HgCdSSe (space group #156), -2.4% biaxial strain in the (0001) plane, other dimensions held / r²SCAN (remark: without LO-TO splitting) / highest Γ-point phonon frequency: 268 cm-1
uranium trialuminide (space group #221), +2.25% uniaxial strain along [001] / HSE (remark: not the ground state; doubtful; without LO-TO splitting) / highest Γ-point phonon frequency: 265 cm-1
Gd2WO6 (space group I-42m) / CHGNet 0.3.0 (machine-learned potential) (remark: without LO-TO splitting) / highest Γ-point phonon frequency: 928 cm-1
AgCo$_{4}$W$_{3}$ (space group #156) / EAM (force field) (remark: without LO-TO splitting) / highest Γ-point phonon frequency: 270 cm-1
InGe$_{2}$ (space group #139) / GGA-PBEsol (remark: without LO-TO splitting) / highest Γ-point phonon frequency: 122 cm-1
UIr2Ge2 (space group I4/mmm) / CHGNet 0.3.0 (machine-learned potential) (remark: not the ground state; without LO-TO splitting) / highest Γ-point phonon frequency: 247 cm-1
B2 CoAl (space group Pm-3m) / EAM (force field) (remark: without LO-TO splitting) / highest Γ-point phonon frequency: 293 cm-1
Y2ScInSb4 (space group I-4m2) / PET-MAD-S 1.6 (machine-learned potential) (remark: without LO-TO splitting) / highest Γ-point phonon frequency: 185 cm-1